DFT results

* amorphous InGaZnO4 (a-InGaZnO4), Zn atom (neighbours O at 1.94, 1.96, 1.97 and 2.13 Å; nearest metal Zn at 2.87 Å; 2.11 Å from the defect) at an O vacancy (charge +2; the missing O was bonded to 1 In and 3 Zn; nearest metals Zn at 2.0 Å, Zn at 2.1 Å, In at 2.3 Å, Zn at 2.6 Å and In at 3.2 Å): r2SCAN (remark: not checked against measurements; a learned potential made the glass; without the cell's charged background, about 0.2 eV higher per unit of positive charge; with the core hole its sign may differ) initial-state contribution to the Zn 1s binding energy shift from the average over Zn atoms in the defect-free film 0.41 eV, change in the atom's initial-state Zn 1s binding energy on introducing the defect 0.93 eV